First-principles data

RPBE//rev-vdW-DF2 gives adsorbed AlH(CH3)2 on Al3Sc(111) (mixed Al/Sc termination, Br precoverage 8.6 nm⁻²) (slab area 1.16 × 10⁻¹⁴ cm² per cell) (remark: the same calculation in rev-vdW-DF2 missed its lab check on clean surfaces; an adsorbed state may be short-lived; it binds differently on the clean surface) a change in adsorption energy relative to the clean surface (positive = weaker binding) of 1.25 eV.
r2SCAN+rVV10//rev-vdW-DF2 predicts that CH3CHI(ads) on Ru(0001) with an initial acetylacetonate coverage of 2.5 per nm² (1.59 nm² cell, acac: acetylacetonate) (remark: the same calculation in rev-vdW-DF2 missed its lab check on clean surfaces; the clean surface's cell may differ in width) has a change in adsorption energy relative to the clean surface (positive = weaker binding) of -0.68 eV.
optB88-vdW//rev-vdW-DF2 predicts that IrCp(CO)2 adsorbed on Ir(111) precovered with 5.6 NH per nm² (1.61 nm² cell) (remark: the same calculation in rev-vdW-DF2 missed its lab check on clean surfaces; the layer rearranges into a lower form than its reference; an adsorbate's ring lies on the surface, and has nearly left its metal; the layer has a lower arrangement that the search missed; the search may have missed a lower arrangement of the layer; it binds differently on the clean surface) has a change in adsorption energy relative to the clean surface (positive = weaker binding) of 1.03 eV.
RPBE//rev-vdW-DF2 predicts that SiCl4(ads) on (Ni,Si)-terminated NiSi(111) with preadsorbed Ni (7.8 nm⁻²) (slab area 1.16 × 10⁻¹⁴ cm² per cell) (remark: the same calculation in rev-vdW-DF2 missed its lab check on clean surfaces; it binds differently on the clean surface) has a change in adsorption energy relative to the clean surface (positive = weaker binding) of -0.10 eV.
rev-vdW-DF2 predicts that HCHO(ads) on Mo(110) with an initial acetylacetonate coverage of 2.3 per nm² (1.75 nm² cell, acac: acetylacetonate) (remark: this method missed its lab check on clean surfaces; the layer has a lower arrangement that the search missed; the clean surface's cell may differ in width) has a change in adsorption energy relative to the clean surface (positive = weaker binding) of 0.37 eV.
r2SCAN+rVV10//rev-vdW-DF2 predicts that BH2(ads) on Rh(111) with an initial acetylacetonate coverage of 1.9 per nm² (1.57 nm² cell, acac: acetylacetonate) (remark: the same calculation in rev-vdW-DF2 missed its lab check on clean surfaces; the slab's lower magnetic state isn't used; the clean surface's cell may differ in width) has a change in adsorption energy relative to the clean surface (positive = weaker binding) of 0.08 eV.
rev-vdW-DF2 predicts that the MoCl4 adsorbate on a tetragonal MoSi2(112) slab with Si termination and a pre-existing Cl adlayer of 8.1 atoms nm⁻² (slab area 1.24 × 10⁻¹⁴ cm² per cell) (remark: this method missed its lab check on clean surfaces; the surface itself rearranges; it may split as it lands; the layer has a lower arrangement that the search missed; may include a further rebuilding of the surface; it binds differently on the clean surface) has a change in adsorption energy relative to the clean surface (positive = weaker binding) of 2.30 eV.
rev-vdW-DF2 gives AlH3(N(CH3)3) adsorbed on Al-terminated θ-CuAl2(001) precovered with 2.2 hfac per nm² (1.83 nm² cell, hfac: hexafluoroacetylacetonate) (remark: this method missed its lab check on clean surfaces; the surface itself rearranges; the layer rearranges into a lower form than its reference; the layer has a lower arrangement that the search missed; the search may have missed a lower arrangement of the layer; the clean surface's cell may differ in width) a change in adsorption energy relative to the clean surface (positive = weaker binding) of -0.27 eV.